Computed values

[PBEsol ΔSCF on r²SCAN+rVV10 geometries] Si(100)-(2×1), with one Cl on each dimer atom, surface Si atom (bonded to 3 Si, and to O of the adsorbate; 2.0 Å below the adsorbate-free surface's top heavy atom) beside reacted MoO2Cl2 (turned into Cl3MoO2 (with Cl from the slab, on Si)), coverage 0.85 per nm² (remark: its lab check passed, but had no case like this; other products may be lower): core-level Si 2p3/2 binding energy (from the vacuum level of the adsorbate-free surface, calibrated to one measured line) = 105.74 eV, core-level Si 2p3/2 binding-energy shift (relative to the substrate's own line) = 0.73 eV
[binary-encounter-Bethe (BEB) theory on Hartree-Fock orbitals with an ωB97M-V threshold] gaseous In(NMe2)3, name: tris(dimethylamido)indium (remark: not checked against measurements): total electron-impact ionization cross section at 50 eV = 26.0 Å², total electron-impact ionization cross section at 70 eV = 27.8 Å², total electron-impact ionization cross section at 100 eV = 27.2 Å², total electron-impact ionization cross section at 200 eV = 21.9 Å², total electron-impact ionization cross section at 500 eV = 13.1 Å², total electron-impact ionization cross section at 1000 eV = 7.97 Å²
[rev-vdW-DF2] decomposition of adsorbed BO to B and O adatoms over aluminum-terminated gamma-TiAl(110) (remark: not checked against measurements): reaction energy (each species adsorbed separately) = -0.30 eV
[HSE06 on r²SCAN geometries] amorphous InGaZnO4 (cooled at 270 K/ps), O atom (bonded to 1 In, 1 Ga and 2 Zn at 1.84 to 2.20 Å), defect-free, quenched sample 2 (remark: such values missed their lab check; a learned potential made the glass): quadrupole coupling C_Q of ¹⁷O = -3.10 MHz
[ωB97M-V//ωB97X-D3(BJ)] gaseous HfF3(NH3)⁻, anion of: amminetrifluorohafnium: ground-state spin multiplicity = 1
[LAK on r²SCAN geometries] amorphous In-Ga-Zn oxide (In:Ga:Zn = 4:2:3), O atom (bonded to 1 In and 3 Zn; 3.33 Å from the defect) at interstitial H (charge -1; as a hydroxyl; nearest metals Zn at 2.3 Å, Zn at 2.5 Å, Zn at 2.7 Å, In at 2.7 Å and In at 2.8 Å) (remark: such values missed their lab check; a learned potential made the glass; it may ionize in a larger cell; metals trap two of the electrons, and in HSE06 such forms are almost never as stable as charge +1; the sign means little, as η is near 1): quadrupole coupling C_Q of ¹⁷O = 2.63 MHz
[PBEsol] W (Im-3m, no. 229), vacancy-assisted diffusion of substitutional Ge on W sites, path: the lowest for long-range travel (remark: this method missed its lab check): migration barrier at a hydrostatic volume change of -1.5% = 2.056 eV, migration barrier at a hydrostatic volume change of +1.5% = 2.047 eV, migration barrier at -2% biaxial strain in the (110) plane in the most favourable orientation = 1.946 eV, migration barrier at +2% biaxial strain in the (110) plane in the most favourable orientation = 1.920 eV, migration barrier at -1% strain under uniaxial stress along [100] in the most favourable orientation = 2.039 eV, migration barrier at +1% strain under uniaxial stress along [100] in the most favourable orientation = 2.034 eV
[RPBE//rev-vdW-DF2] rutile-type ZnF2 (remark: not checked against measurements): harmonic enthalpy of formation at 298 K (from solid Zn and F2 gas at 1 bar) = -2.183 eV/atom
[transition-state theory on r²SCAN+rVV10] SiOCH, modeled as methylated amorphous SiO2 with 2.8 Si-CH3 and 1.4 OH per nm², reaction O-H* + SiMe2(nBu)(NMe2) → O-SiMe2(nBu)* + HNMe2 (SiMe2(nBu)(NMe2) = butyl(dimethylamino)dimethylsilane), at a gas pressure of 10 Pa, in a 1.45 nm² simulation cell (remark: this method missed its lab check on sticking probabilities; one patch of a glass that a learned potential made; the slab may have a lower form): log10 of the net rate per site in s⁻¹, ignoring competing reactions (150 °C) = 0.1, log10 of the net rate per site in s⁻¹, ignoring competing reactions (250 °C) = -0.7, log10 of the net rate per site in s⁻¹, ignoring competing reactions (350 °C) = -1.2, log10 of the net rate per site in s⁻¹, ignoring competing reactions (450 °C) = -1.5
[r²SCAN] Ta (Im-3m, no. 229), free-standing [110] NW (diameter 0.83 nm), periodic cell containing 14 atoms (remark: magnetic here, unlike the bulk, perhaps spuriously): mean change in bond length on relaxing from the ideal cut = -3.7 %, largest distance between nuclei across the wire = 7.6 Å
[PBEsol on r²SCAN geometries] SiC (F-43m, no. 216), 1/6[11-2](111) slip, glide-set plane, n-type with a carrier density of 10×10²⁰ cm^-3 (remark: not checked against measurements): unstable stacking fault energy (relaxed only along the normal) = 2948 mJ/m², fault energy after the whole slip (relaxed only along the normal) = 58.7 mJ/m²
[r²SCAN+rVV10] polar orthorhombic (Pca21) ZrO2 with Ti on 6.25% of the cation sites, (001) film at -2% biaxial strain, one quasi-random Zr30Ti2O64 cell, single domain, axis 1 the long one and 3 along the polarization as counted from fluorite (remark: not checked against measurements): elastic constant C11 = 436 GPa, elastic constant C22 = 387 GPa, elastic constant C33 = 400 GPa, elastic constant C23 = 143 GPa, elastic constant C13 = 130 GPa, elastic constant C12 = 189 GPa